First-principles data

Calculations on an Ir atom (in a molecule with no bond to the surface; bonded to 9 C) of intact adsorbed (1,3-cyclohexadiene)(methylcyclopentadienyl)iridium on α-cristobalite SiO2(101) slab with single (Q3) silanols at a coverage of 4.9 nm⁻² (areal coverage of 0.61 per square nanometer) with r2SCAN+rVV10 yield a length of the shortest iridium–carbon bond of 2.12 angstrom, a length of the longest iridium–carbon bond of 2.28 angstrom and a vertical offset Δz from the highest non-H atom of the pre-adsorption surface of 2.4 angstrom.